MgZnO2 (P3m1), +0.8% biaxial strain in the (0001) plane
functional: PET-OMat-S+D3(BJ) (machine-learned potential)
remark: without LO-TO splitting
highest phonon wavenumber at q = 0 (without LO–TO splitting): 529 cm-1